Simulation summary

Compound & Space group & System & Method & Result \\
\hline
Ru-Ga compound RuGa2 & Fddd, orthorhombic & (001) biaxial strain, ε = +0.75% & r2SCAN & strain energy 1.311 meV/atom; average of the two in-plane principal stresses (tension taken as positive) 2.197 GPa \\
Ni4Ti2ZrHfGe4 & Pm, monoclinic & [010], [001] shear strain component = +2.25% & PBEsol & strain energy 2.182 meV/atom; τ 2.007 GPa \\